First-principles data

| formula | theory | remark | result |
|---|---|---|---|
| (SiO2)0.883(B2O3)0.061(Li2O)0.056 glass | r2SCAN+rVV10 | a learned potential made the glass | mean Born charge of B 2.13 e; mean Born charge of Li 1.05 e; mean Born charge of O -1.59 e; mean Born charge of Si 3.19 e |
| amorphous Nb57Ti43 oxide | r2SCAN+rVV10 | a learned potential made the glass | mean Born charge of Nb 6.35 e; mean Born charge of O -2.59 e; mean Born charge of Ti 5.25 e |
| an amorphous solid of 67.5% SiO2, 32.5% Na2O by moles | r2SCAN+rVV10 | a learned potential made the glass | mean Born charge of Na 1.05 e; mean Born charge of O -1.58 e; mean Born charge of Si 2.90 e |
| amorphous Sb21In20Ge6Se53 | r2SCAN+rVV10 | a learned potential made the glass | mean Born charge of Ge 2.38 e; mean Born charge of In 3.25 e; mean Born charge of Sb 2.13 e; mean Born charge of Se -2.30 e |